Calculated properties

1. Bi2Ag2CuFr3 (space group P-1, triclinic), ordered P-1 structure with 33% unlike-atom pairs: HSE12 (remark: doubtful: it includes the strain energy of another functional's geometry) energy relative to the C2/m ordering with 67% unlike pairs -0.848 meV/atom